Ti3SiO [Cmcm] | r²SCAN | lowest principal value of ρ_e-ph at 300 K from r2SCAN with any correction for spin-orbit interaction: 21.53 μΩ·cm
CaAgSi2 [Cmcm, #63] | r²SCAN | lowest principal value of ρ_e-ph at 300 K from r2SCAN with any correction for spin-orbit interaction: 12.85 μΩ·cm
La4Cu3O4S4 [I-42m, #121] | r²SCAN | lowest principal value of ρ_e-ph at 300 K from r2SCAN with any correction for spin-orbit interaction: 76.69 μΩ·cm
Ti3Ga3C [Fd-3m] | r²SCAN | lowest principal value of ρ_e-ph at 300 K from r2SCAN with any correction for spin-orbit interaction: 120.62 μΩ·cm
Zr8N5 [P-4m2] | r²SCAN | lowest principal value of ρ_e-ph at 300 K from r2SCAN with any correction for spin-orbit interaction: 37.92 μΩ·cm
LaGe [Cmcm, #63], spin-orbit: if heavy | r²SCAN | lowest principal value of ρ_e-ph at 300 K from r2SCAN with any correction for spin-orbit interaction: 46.03 μΩ·cm | resistivity along the most resistive direction divided by that along the least resistive (r²SCAN, any spin-orbit correction included): 3.40 | phonon-limited resistivity at 77 K from the Ziman formula (r2SCAN, including any spin-orbit correction): 14.09 μΩ·cm | d ln ρ_e-ph/dT at T = 300 K (r2SCAN, SOC-corrected where applicable): 0.348 % per K | Drude momentum relaxation time of electrons at 300 K in r2SCAN, with any spin-orbit coupling correction included: 6.8 fs | unscreened plasma frequency (r2SCAN, spin-orbit corrected where applicable): 3.14 eV
Nb3Mo2Ru [Cmmm, #65] | r²SCAN | lowest principal value of ρ_e-ph at 300 K from r2SCAN with any correction for spin-orbit interaction: 12.57 μΩ·cm
La2Pd2In [P4/mbm, #127] | r²SCAN | lowest principal value of ρ_e-ph at 300 K from r2SCAN with any correction for spin-orbit interaction: 52.94 μΩ·cm
V3N2 [R-3c, #167] | r²SCAN | lowest principal value of ρ_e-ph at 300 K from r2SCAN with any correction for spin-orbit interaction: 52.96 μΩ·cm
RuRh7 [Fm-3m, #225] | r²SCAN | lowest principal value of ρ_e-ph at 300 K from r2SCAN with any correction for spin-orbit interaction: 7.17 μΩ·cm
SrCoGe3 [I4mm, #107] | r²SCAN | lowest principal value of ρ_e-ph at 300 K from r2SCAN with any correction for spin-orbit interaction: 20.38 μΩ·cm
Ti8C3N2 [C2/m, #12] | r²SCAN | lowest principal value of ρ_e-ph at 300 K from r2SCAN with any correction for spin-orbit interaction: 26.82 μΩ·cm
Sr2Cu5Al5 [Amm2, #38] | r²SCAN | lowest principal value of ρ_e-ph at 300 K from r2SCAN with any correction for spin-orbit interaction: 28.15 μΩ·cm
Ba2Cu6P3 [P-62m, #189] | r²SCAN | lowest principal value of ρ_e-ph at 300 K from r2SCAN with any correction for spin-orbit interaction: 11.54 μΩ·cm
NbVGeC [P63mc, #186], spin-orbit: if heavy | r²SCAN | lowest principal value of ρ_e-ph at 300 K from r2SCAN with any correction for spin-orbit interaction: 29.43 μΩ·cm | resistivity along the most resistive direction divided by that along the least resistive (r²SCAN, any spin-orbit correction included): 1.05 | phonon-limited resistivity at 77 K from the Ziman formula (r2SCAN, including any spin-orbit correction): 2.84 μΩ·cm | d ln ρ_e-ph/dT at T = 300 K (r2SCAN, SOC-corrected where applicable): 0.429 % per K | Drude momentum relaxation time of electrons at 300 K in r2SCAN, with any spin-orbit coupling correction included: 9.3 fs | unscreened plasma frequency (r2SCAN, spin-orbit corrected where applicable): 4.15 eV
Ti8N5 [P-4m2] | r²SCAN | lowest principal value of ρ_e-ph at 300 K from r2SCAN with any correction for spin-orbit interaction: 49.76 μΩ·cm
CaCu5 [P6/mmm, #191] | r²SCAN | lowest principal value of ρ_e-ph at 300 K from r2SCAN with any correction for spin-orbit interaction: 3.89 μΩ·cm
Y3GaN [Pm-3m, #221] | r²SCAN | lowest principal value of ρ_e-ph at 300 K from r2SCAN with any correction for spin-orbit interaction: 26.91 μΩ·cm
YCu4P2 [P42/mnm] | r²SCAN | lowest principal value of ρ_e-ph at 300 K from r2SCAN with any correction for spin-orbit interaction: 16.16 μΩ·cm
Y3GeS2 [P-3m1, #164] | r²SCAN | lowest principal value of ρ_e-ph at 300 K from r2SCAN with any correction for spin-orbit interaction: 37.00 μΩ·cm
Y2Rh3In [R-3m], spin-orbit: if heavy | r²SCAN | lowest principal value of ρ_e-ph at 300 K from r2SCAN with any correction for spin-orbit interaction: 25.56 μΩ·cm | resistivity along the most resistive direction divided by that along the least resistive (r²SCAN, any spin-orbit correction included): 2.15 | phonon-limited resistivity at 77 K from the Ziman formula (r2SCAN, including any spin-orbit correction): 8.34 μΩ·cm | temperature coefficient of resistivity (TCR) due to electron-phonon scattering at 300 K: 0.344 % per K | Drude momentum relaxation time of electrons at 300 K in r2SCAN, with any spin-orbit coupling correction included: 8.5 fs | unscreened plasma frequency (r2SCAN, spin-orbit corrected where applicable): 3.80 eV
Sc3Rh4Al [P4/mmm, #123], spin-orbit: if heavy | r²SCAN | lowest principal value of ρ_e-ph at 300 K from r2SCAN with any correction for spin-orbit interaction: 7.82 μΩ·cm | resistivity along the most resistive direction divided by that along the least resistive (r²SCAN, any spin-orbit correction included): 1.29 | phonon-limited resistivity at 77 K from the Ziman formula (r2SCAN, including any spin-orbit correction): 1.24 μΩ·cm | temperature coefficient of resistivity (TCR) due to electron-phonon scattering at 300 K: 0.375 % per K | Drude momentum relaxation time of electrons at 300 K in r2SCAN, with any spin-orbit coupling correction included: 47.5 fs | unscreened plasma frequency (r2SCAN, spin-orbit corrected where applicable): 3.35 eV
rock-salt YAs [Fm-3m, #225] | r²SCAN | lowest principal value of ρ_e-ph at 300 K from r2SCAN with any correction for spin-orbit interaction: 35.57 μΩ·cm | density × phonon-limited electrical resistivity at 300 K: 195.9 μΩ cm g/cm³
HoIn3 [Pm-3m, #221] | r²SCAN | lowest principal value of ρ_e-ph at 300 K from r2SCAN with any correction for spin-orbit interaction: 12.75 μΩ·cm